Calculated properties

crystal  symmetry  case  theory  remark  result
wurtzite AlN  P63mc  Ca on Al's site next to S on N's site, charge +1, spin 1/2, about Cs symmetry, nucleus: N with 3 Al at 1.83 to 1.85 Å and 1 Ca at 2.16 Å, 3.78 Å from the atom with the most spin, mean of 2 alike  HSE06  -  ¹⁴N Fermi contact hyperfine constant 0.70 MHz; axial part b of the ¹⁴N hyperfine interaction (A∥ = a_iso + 2b) 1.16 MHz; quadrupolar coupling constant CQ for nitrogen-14 -1.16 MHz; nuclear quadrupole coupling asymmetry η 0.27; Voronoi spin population of the atom 0.022 electrons; p contribution to the site's PAW-sphere spin magnetisation 0.015 electrons
BN  F-43m  C on B's site next to C on N's site, charge +1, spin 1/2, about Cs symmetry, nucleus: N with 4 B at 1.53 to 1.58 Å, 2.65 Å from the atom with the most spin  DD-PBE0 on HSE06 geometries  -  ¹⁴N Fermi contact hyperfine constant 1.30 MHz; axial part b of the ¹⁴N hyperfine interaction (A∥ = a_iso + 2b) 2.16 MHz; quadrupolar coupling constant CQ for nitrogen-14 0.40 MHz; Voronoi spin population of the atom 0.031 electrons
wurtzite gallium nitride  P63mc  substitutional Cd on the Ga site, charge 0, spin 1/2, about Cs symmetry, nucleus: N with 3 Ga at 1.94 to 1.95 Å and 1 Cd at 2.26 Å, with the most spin  r2SCAN on HSE06 geometries  in a test radical the isotropic part was over 25% off the all-electron value  ¹⁴N Fermi contact hyperfine constant 24.2 MHz; axial part b of the ¹⁴N hyperfine interaction (A∥ = a_iso + 2b) 17.9 MHz
β-Si3N4  P63/m  Pd on Si's site, charge +1, spin 1/2, about Cs symmetry, nucleus: N with 3 Si at 1.71 to 1.73 Å, 4.39 Å from the atom with the most spin  PBEsol on HSE06 geometries  -  ¹⁴N Fermi contact hyperfine constant 3.25 MHz; axial part b of the ¹⁴N hyperfine interaction (A∥ = a_iso + 2b) 1.56 MHz; quadrupolar coupling constant CQ for nitrogen-14 -1.82 MHz; Voronoi spin population of the atom 0.030 electrons